Compound & Symmetry & Case & Method & Remark & Result \\
\hline
orthorhombic B4 Fe3 & Immm, #71 & - & r2SCAN+DMFT at 600 K with a fixed double counting, paramagnetic, with an assumed rate for phonons & - & DMFT-calculated specific electrical resistance at 600 K 91 μΩ-cm \\
G-phase Hf₆Co₁₆Ge₇ & - & double counting: fixed, bands: r2scan, kelvin: 600 & r2SCAN+DMFT at 600 K with a fixed double counting, paramagnetic, with an assumed rate for phonons & with mostly assumed scattering & DMFT-calculated specific electrical resistance at 600 K 155 μΩ-cm; Seebeck coefficient S of the paramagnetic phase at T = 600 K from DMFT 10 μV K⁻¹ \\
orthorhombic B4 Mn3 Mo1 W2 & Amm2, #38 & - & r2SCAN+DMFT at 600 K with a fixed double counting, paramagnetic, with an assumed rate for phonons & - & DMFT-calculated specific electrical resistance at 600 K 93 μΩ-cm; Seebeck coefficient S of the paramagnetic phase at T = 600 K from DMFT 8 μV K⁻¹ \\
monoclinic Fe1 Ni6 Zr2 & C2/m, #12 & double counting: fixed, bands: r2scan, kelvin: 600 & r2SCAN+DMFT at 600 K with a fixed double counting, paramagnetic, with an assumed rate for phonons & - & DMFT-calculated specific electrical resistance at 600 K 86 μΩ-cm \\
cubic C1 Ga1 Mn3 & Pm-3m, #221 & - & r2SCAN+DMFT at 600 K with a fixed double counting, paramagnetic, with an assumed rate for phonons & - & DMFT-calculated specific electrical resistance at 600 K 195 μΩ-cm; Seebeck coefficient S of the paramagnetic phase at T = 600 K from DMFT 4 μV K⁻¹ \\
Mn7Fe & Fm-3m & - & r2SCAN+DMFT at 600 K with a fixed double counting, paramagnetic, with an assumed rate for phonons & - & DMFT-calculated specific electrical resistance at 600 K 110 μΩ-cm; Seebeck coefficient S of the paramagnetic phase at T = 600 K from DMFT 1 μV K⁻¹ \\
tetragonal Fe1 Ga2 Mn1 & P4/mmm, #123 & - & r2SCAN+DMFT at 600 K with a fixed double counting, paramagnetic, with an assumed rate for phonons & - & DMFT-calculated specific electrical resistance at 600 K 161 μΩ-cm; Seebeck coefficient S at T = 600 K from dynamical mean-field theory -4 μV K⁻¹ \\
Sm2Fe5Co12C & C2/m & - & r2SCAN+DMFT at 600 K with a fixed double counting, paramagnetic, with an assumed rate for phonons & - & DMFT-calculated specific electrical resistance at 600 K 92 μΩ-cm; Seebeck coefficient S at T = 600 K from dynamical mean-field theory 0.3 μV K⁻¹ \\